Simulation summary

compound  space group  case  functional  result
Pb2ZnSnSe4  P2/m  -  HISS  density of states within about 0.2 eV of the Fermi level 0.021 states/eV per atom
Zr2PtH2  I4/mmm  -  vdW-DF2  density of states within about 0.2 eV of the Fermi level 0.776 states/eV per atom; shear modulus (Hill average) 28.77 GPa; Young's modulus (Hill average) 80.32 GPa; elastic constant C11 155.4 GPa; elastic constant C12 104.5 GPa; elastic constant C13 116.9 GPa
TaPdS2  P-6m2  on the lattice of VPdS2  DFT (PBEsol)  density of states within about 0.2 eV of the Fermi level 0.390 states/eV per atom; mean Fermi velocity 4.451 10⁵ m/s; Drude plasma energy (mean over directions) 3.931 eV; Drude plasma energy (in the basal plane) 4.040 eV; Drude plasma energy (along c) 3.704 eV; resistivity times mean free path, ρλ (mean over directions) 16.01 10⁻¹⁶ Ω m²
Cu4Si  I4/m  [001] axis strained by +2.25%, remaining dimensions unchanged  DFT (r2SCAN)  density of states within about 0.2 eV of the Fermi level 0.254 states/eV per atom; energy relative to the unstrained cell 3.599 meV/atom; uniaxial stress, positive in tension 4.443 GPa